Computed values

Compound	Symmetry	Method	DOS near EF (about ±0.4 eV) [states/eV per atom]
AlGaS2Te	Cm	BEEF-vdW	0.143